First-principles data

Compound & Space group & Case & Functional & Remark & Result \\
\hline
Ni-Au-Zn compound NiAuZn$_{3}$ & P2$_{1}$/m & (010) face, 7.3-Å-thick slab & HISS+SOC & - & density of states within about 0.2 eV of the Fermi energy 0.293 states/eV per atom \\
Sc3CoAg2 & Cmmm & (010) surface, 13.7 Å film & HSE12s & - & density of states within about 0.2 eV of the Fermi energy 0.683 states/eV per atom \\
La8Al2Ge & C2/m & (001) surface, 13.4 Å film & HSE06 & - & density of states within about 0.2 eV of the Fermi energy 0.730 states/eV per atom \\
calcium niobium boride CaNbB$_{4}$ & P6/mmm & (11$\bar{2}$0) face, 4.6-Å-thick slab & SOGGA & doubtful & density of states within about 0.2 eV of the Fermi energy 0.298 states/eV per atom \\
Zn-Al compound ZnAl$_{3}$ & C2/m & (010) face, 5.6-Å-thick slab & PBEsol & - & density of states within about 0.2 eV of the Fermi energy 0.463 states/eV per atom \\
Au-In-Al compound Au$_{3}$InAl & P2$_{1}$/m & (001) face, 16.1-Å-thick slab & LDA & - & density of states within about 0.2 eV of the Fermi energy 0.301 states/eV per atom \\
SrNi2Si2 & I4/mmm & (101) surface, 3.7 Å film & HISS & doubtful & density of states within about 0.2 eV of the Fermi energy 0.466 states/eV per atom \\
lanthanum nickel silicide La$_{3}$Ni$_{2}$Si$_{3}$ & Cmcm & (010) face, 10.9-Å-thick slab & PBEsol & - & density of states within about 0.2 eV of the Fermi energy 0.656 states/eV per atom \\
Y-Pt-Ga compound YPt$_{2}$Ga & P6$_{3}$/mmc & - & HSE06 & - & density of states within about 0.2 eV of the Fermi energy 0.456 states/eV per atom \\
Fe-Co-Ni compound Fe$_{2}$Co$_{2}$Ni & I4mm & (100) face, 3.7-Å-thick slab & HSE06 & doubtful: the run may have ended in a false, metastable or unconverged electronic or spin state & density of states within about 0.2 eV of the Fermi energy 0.255 states/eV per atom; spin polarization around the Fermi energy -4.42 %; maximum spin magnetic moment on a single atom 3.221 Bohr magnetons \\
B1 Rh2 Zn1 & Cmcm & (110) slab, 11.2 Å film & r2SCAN & - & density of states within about 0.2 eV of the Fermi energy 0.393 states/eV per atom \\
barium gallium silicide Ba$_{2}$Ga$_{3}$Si & P$\bar{6}$m2 & (11$\bar{2}$0) face, 4.3-Å-thick slab & GAM & - & density of states within about 0.2 eV of the Fermi energy 0.793 states/eV per atom \\